Computed values

compound	system	theory	remark	gallium-71 quadrupolar coupling C_Q [MHz]
a-InGaZnO4 at a low density of 5.53 g/cm³	Ga atom (bonded to 4 O at 1.83 to 1.86 Å), quenched structure 1, no defects	LAK on r2SCAN geometries	such values missed their lab check; a learned potential made the glass	12.6